DFT results

1. Ti4Al2CN (11-20) surface [P-3m1], thickness t = 6.1 Å: r2SCAN calculated band gap 0.00 eV